First-principles data

1. 4H-SiC [P63mc], interstitial N, 4H polytype, charge 0, spin 1/2, about Cs symmetry, nucleus: N with 1 C at 1.37 Å and 2 Si at 1.69 to 1.71 Å, part of the defect, 1.37 Å from the atom with the most spin: DD-PBE0 on HSE06 geometries isotropic ¹⁴N hfcc -2.11 MHz, ¹⁴N anisotropic hyperfine constant b (A∥ = a + 2b) 4.44 MHz, CQ(¹⁴N) -3.32 MHz, local spin population from Voronoi analysis 0.072 electrons
2. β-Ga2O3, Mg_i defect: r²SCAN d_min(Mg–O), q = +2 1.90 Å
3. gas-phase reaction TaF5(NH3) → TaF5 + NH3: PBE0-D3(BJ) (remark: not checked against measurements) bond dissociation energy at 298 K (as an enthalpy) 123.2 kJ mol⁻¹, reaction entropy change at 298 K, 1 bar 140 J/(mol K)
4. w-CoO(0001) with a bridging OH density of 5.7 × 10¹⁴ cm⁻² (Co native oxide model), reaction [C4H9S]* + HfCl4 → Cl* + [C4H9S]HfCl3 at a full inhibitor layer of butanethiol (bound by BuSH + OH* → C4H9S* + H2O; 5.7 per nm²), less one molecule per cell,, 1.40 nm² cell: HSE06-D3(BJ)//r2SCAN+rVV10 (remark: not checked against measurements) E(separated products) − E(separated reactants) 1.10 eV